Simulation summary

* SrV2O5 [Pmmn, no. 59]: r2SCAN+U bulk modulus K 71 GPa